Calculated properties

Q: What does CCSD(T)//ωB97X-D3(BJ) give for the gas-phase dissociative electron attachment e⁻ + TiH → Ti⁻ + H (remark: not checked against measurements)?
A: The 0 K thermochemical limit for the reaction is 2.20 eV.

Task: estimate the transition-state theory on RPBE//r²SCAN+rVV10 result for the reaction Si2H6(g) → Si2H5* + H* (dissociative adsorption) at two neighbouring rebonded atoms at a step's foot (bare Si and bare Si) on rebonded SB steps on clean Si(001)-(2×1) (periodic surface cell, 4.73 nm²) (remark: r2SCAN+rVV10 missed its lab check on barriers; the steps were kept buckled, though a level form with spins is lower in some methods).
Answer: log₁₀ of the rate of crossing the barrier from the gas, per free site, in s⁻¹, at p = 1 Torr and T = 400 °C -0.6, log₁₀ of the rate of crossing the barrier from the gas, per free site, in s⁻¹, at p = 1 Torr and T = 600 °C 0.0, log₁₀ of the rate of crossing the barrier from the gas, per free site, in s⁻¹, at p = 1 Torr and T = 800 °C 0.3 and log₁₀ of the rate of crossing the barrier from the gas, per free site, in s⁻¹, at p = 1 Torr and T = 1000 °C 0.6

Q: What does harmonic transition-state theory on r²SCAN+rVV10//rev-vdW-DF2 give for Al(acac)* → Al* + acac* on the Ni(111) surface (acac: acetylacetonate) (remark: the same calculation in rev-vdW-DF2 missed its lab check on barriers)?
A: The log10(k1/s⁻¹), forward step, T = 200 °C is -5.0, the log10(k1/s⁻¹), forward step, T = 300 °C is -2.1, the log10(k1/s⁻¹), forward step, T = 400 °C is -0.1 and the log10 of the reverse rate coefficient in s⁻¹ per surface site at 300 °C, for unit coverages of the reacting species is 9.2.

Q: What does ωB97M-V//ωB97X-D3(BJ) give for dissociative electron attachment to gas-phase Ta(NH2)3 forming NH2⁻ and Ta(NH2)2 (remark: not checked against measurements)?
A: The 0 K thermochemical limit for the reaction is 3.60 eV.

Q: What does PBEsol with spin–orbit coupling + Landauer transport give for the Σ67 (972)[-111] symmetric tilt grain boundary in bcc W (remark: the same calculation in r2SCAN missed its lab check)?
A: The area-normalized resistance is 1.42 fΩ m², the mean probability of electron backscattering at the interface is 52.2 % and the areal Landauer conductance is 0.3669 ×10¹⁵ S/m².

Task: estimate the r²SCAN+rVV10 on rescaled rev-vdW-DF2 geometries result for Mo(110) with one top-layer Mo atom replaced by Si (remark: the same calculation in rev-vdW-DF2 missed its lab check on pure metals).
Answer: formation energy of substitutional Si on the Mo site (referenced to the elemental solids) -1.68 eV and energy change on moving the impurity to this site from an equivalent site 4.4 Å below the surface -1.19 eV

Task: estimate the LDA result for the 8-formula-unit SrTiO3 perovskite supercell with 7 Ca substituted for Sr (one special quasirandom structure relaxed to zero stress, space group Pm, pseudocubic a ≤ b ≤ c) (remark: not checked against measurements).
Answer: lattice constant a 3.771 Å, lattice parameter b 3.783 Å, cell parameter along the c axis 3.785 Å, V/f.u. 53.99 Å³, mean metal–anion–metal bridging angle between octahedra 154.6 deg and max(abs(α − 90°), abs(β − 90°), abs(γ − 90°)) 0.9 deg

Task: estimate the r²SCAN on HSE06 geometries result for H_{i}-F_{O} in HZO (Pc, monoclinic) (polar orthorhombic phase, Hf and Zr in alternate (001) planes, charge -1, spin 1/2, on the O site with 1 Hf and 2 Zr at a mean 2.11 Å, about C1 symmetry, nucleus: F with 2 Hf at 2.08 to 2.68 Å, 1 H at 2.10 Å, 2 Zr at 2.15 to 2.50 Å and 1 O at 2.38 Å, part of the defect, 2.15 Å from the atom with the most spin) (remark: this charge is never the stable one; in a test radical the isotropic part was over 25% off the all-electron value).
Answer: Fermi contact hyperfine constant for ¹⁹F 48.4 MHz and anisotropic ¹⁹F hyperfine constant b (A∥ = a + 2b) 23.1 MHz

Task: estimate the HSE06 result for wurtzite Al0.75Sc0.25N with Zr on 12.5% of the cation sites and compensating vacancies on 4.17% of the cation sites (stress-free, one quasi-random Al28Sc12Zr6N48 cell).
Answer: longitudinal wave velocity along the c axis at constant electric displacement 8.24 km/s

Q: What does HSE06 ΔSCF on r²SCAN geometries give for V_{Si}-P_{Si} in β-silicon nitride (P6_3/m, hexagonal) (charge -3, atom: P with 4 N at 1.50 to 1.72 Å, part of the defect) (remark: such values missed their lab check, which had only other elements)?
A: The P 2p core-level binding energy shift relative to substitutional P on the Si site in charge state +1 is -2.92 eV.

Q: What does RPBE//rev-vdW-DF2 give for AlHI on the Al-terminated (100) surface of RuAl (remark: the same calculation in rev-vdW-DF2 missed its lab check)?
A: The formation energy relative to Al(s) and HI(g) is -1.50 eV.

Task: estimate the HSE06 result for polar orthorhombic (Pca2_1) ZrO2, La on 6.25% of cation sites, Al on 6.25% of cation sites, compensating O vacancies on 3.12% of O sites (fully relaxed Zr28La2Al2O62 supercell, one special quasi-random structure) (remark: the polar phase is strongly distorted; linear only in small fields).
Answer: average clamped static dielectric constant 34.4, εa at fixed strain (static, long axis) 21.9, b-axis static k value at fixed strain 31.1 and static dielectric constant parallel to the polarization axis c at constant strain 50.4

Q: What does a collision-limit estimate on PBE0-D3(BJ) give for the gas-phase reaction Rh(MeCp)(CO)2 → Rh(CO)2 + MeCp (remark: not checked against measurements)?
A: The log₁₀ of the upper-bound high-pressure-limit rate coefficient in s⁻¹ at 200 °C is -18.4, the log₁₀ of the upper-bound high-pressure-limit rate coefficient in s⁻¹ at 300 °C is -11.6 and the log₁₀ of the upper-bound high-pressure-limit rate coefficient in s⁻¹ at 400 °C is -6.8.

Task: estimate the r²SCAN+rVV10 result for one CH4 molecule on free-standing graphene with a six-atom hole (one ring) whose 6 rim atoms are replaced by O (at the transition state for passing through).
Answer: ν_harm of the permeant's 7th highest vibration with the membrane immobilised 1343 1/cm, ν_harm of the permeant's 8th highest vibration with the membrane immobilised 1324 1/cm, ν_harm of the permeant's 9th highest vibration with the membrane immobilised 1322 1/cm, ν_harm of the permeant's 10th highest vibration with the membrane immobilised 395 1/cm, ν_harm of the permeant's 11th highest vibration with the membrane immobilised 375 1/cm and ν_harm of the permeant's 12th highest vibration with the membrane immobilised 193 1/cm

Q: What does PBEsol ΔSCF on r²SCAN geometries give for a F_{O} center in monoclinic hafnium oxide (charge -1, on the O site with 3 Hf at 2.04 to 2.14 Å, atom: O with 3 Hf at 2.02 to 2.12 Å, 2.7 Å from the defect) (remark: such values missed their lab check)?
A: The O 1s XPS chemical shift vs. the equivalent site in the defect-free crystal is -0.36 eV and the O 1s XPS chemical shift vs. the mean of all oxygen sites in the defect-free crystal is -0.59 eV.

Q: What does ωB97M-V/SMD//B3LYP-D4 with no outer waters give for [RuF3(OH)3]²⁻ in aqueous solution (octahedral, S = 1)?
A: The net atomic charge of ruthenium from intrinsic atomic orbitals is 1.77 e, the average IAO charge per F ligand is -0.72 e, the IAO charge per coordinated OH group (avg.) is -0.54 e, the intrinsic atomic orbital (IAO) charge of the most positive hydrogen is 0.384 e and the atomic spin population of ruthenium is 1.67.

Q: What does transition-state theory on r²SCAN+rVV10 give for (1-ethyl-1,4-cyclohexadiene)(ethylbenzene)ruthenium adsorbed on a full inhibitor layer of butanethiol (bound by BuSH → C4H9S* + ½ H2; 5.6 per nm²), less one molecule per cell, on TiN(100) (clean surface) (simulation cell cross-section 1.78 nm²) (remark: not checked against measurements; the reference layer relaxed to a lower form; with estimated vibrations)?
A: The decadic logarithm of the molecular desorption rate constant in s⁻¹ at 150 °C is 12.9.

Q: What does RPBE//rev-vdW-DF2 give for SiHI2 adsorbed on C49 TiSi2(021) with Si termination (a < c < b setting) (remark: the same calculation in rev-vdW-DF2 missed its lab check; the surface itself rearranges; some starts fell apart, so it may be short-lived)?
A: The formation energy taking HI(g), SiH4(g) and H2(g) as reference states is -1.15 eV.

Task: estimate the r²SCAN result for an O atom (bonded to 3 In; 3.21 Å from the defect) at an O vacancy (charge 0; the missing O was bonded to 2 In and 1 Ga; nearest metals In at 1.4 Å, Ga at 1.7 Å, In at 2.2 Å, Ga at 3.7 Å and Ga at 3.7 Å) in InGaZnO4 with an amorphous structure (remark: such values missed their lab check; a learned potential made the glass).
Answer: ¹⁷O quadrupolar coupling constant C_Q 4.69 MHz and EFG tensor asymmetry 0.87

Task: estimate the r²SCAN+rVV10 result for scandium-doped Hf0.5Zr0.5O2 in the polar Pca2_1 phase, Sc on 6.25% of cation sites with compensating V_O on 1.56% of O sites (film orientation (111), biaxial strain -2%, one Hf15Zr15Sc2O63 SQS, switching path: uniform, via Pbcm, oxygen through the cation planes).
Answer: average volume per cation in the transition-state structure 32.23 Å³ and theoretical bandgap (at the transition state) 3.7 eV

Task: estimate the ωB97M-V/SMD//B3LYP-D4 result for the silicon nitride wet-etch step in which two HF molecules cleave the Si-N bond of the model cluster Si(NH2)3-NH2 in water (associative route in 1 M pre-associated etchant with 3 extra explicit solvent waters) (remark: this method missed its lab check; ωB97M-V's Si-N barriers are far below those from measured etch rates).
Answer: gas-phase electronic contribution to the activation free energy at 25 °C 36.9 kJ/mol, continuum solvation contribution to the Gibbs energy of activation at 25 °C 20.9 kJ/mol, contribution of the zero-point energy change to the free energy of activation at 25 °C -14.5 kJ/mol, thermal enthalpy component of the free energy barrier at 25 °C 2.7 kJ/mol and entropic contribution (−TΔS‡) to the Gibbs free energy of activation at 25 °C -5.7 kJ/mol

Q: What does ωB97M-V//r²SCAN+rVV10 give for the ligand transfer F* + BCl3 → Cl* + BFCl2, which hands Cl to a top Zr atom (originally bonded to 5 F and 3 O; already with 2 Cl in place of as many F) on fluorinated monoclinic ZrO2(-111), with 18.0 F per nm² (1.33 nm² cell) (remark: not checked against measurements; the starting surface has a lower form; the surface is metastable, as it has a lower form)?
A: The energy of adsorption before the reaction step (negative if bound) is -0.55 eV.

Task: estimate the HSE06 result for C on Al's site next to a vacancy of Al in alpha-Al2O3 (R-3c) (charge +1, spin 3/2, about C1 symmetry, nucleus: O with 3 Al at 1.87 to 1.98 Å, with the most spin) (remark: a state with opposed spins is lower; the ground state is unsure).
Answer: isotropic ¹⁷O hyperfine constant A_iso -17.6 MHz, ¹⁷O anisotropic HFCC A_aniso (A∥ = A_iso + 2A_aniso) -40.6 MHz, nuclear quadrupole coupling constant of ¹⁷O -12.7 MHz, asymmetry parameter of the electric-field-gradient (EFG) tensor 0.21, net unpaired spin inside the atomic Voronoi polyhedron 0.785 electrons and PAW-sphere s spin population of the atom 0.012 electrons

Q: What does GGA-PBEsol give for wurtzite Al0.75Sc0.25N doped with Zr (6.25% of cation sites), charge-compensated by cation vacancies (2.08% of cation sites) ((0001) layer biaxially strained by -1%, one Al32Sc12Zr3N48 quasirandom cell, no configurational averaging) (remark: not checked against measurements)?
A: The static dielectric constant perpendicular to c at fixed strain is 10.12 and the εzz (static, z ∥ c) at constant strain is 15.62.